Computed values

Task: estimate the transition-state theory on r²SCAN+rVV10 result for the reaction BH2* → BH* + H* (decomposition of an adsorbed fragment; the group's H moves to a surface Si atom that is three or more bonds from its site, and its B atom bonds to a surface Si atom that is two bonds from its site) at the two atoms of one dimer (Si-BH2 and Si-H) on otherwise clean silicon(001)-2×1, strained by +3.0% in-plane (cell cross-section 2.51 nm² parallel to the surface) (remark: this method missed its lab check on barriers; a bare dimer is flat rather than buckled in some state; a spin crossing wasn't calculated; on this stretched face a flat dimer may be lower; the surface rearranged as it relaxed).
Answer: log k (base 10, s⁻¹), 400 °C -0.1, log k (base 10, s⁻¹), 600 °C 3.0, log k (base 10, s⁻¹), 800 °C 4.9 and log k (base 10, s⁻¹), 1000 °C 6.3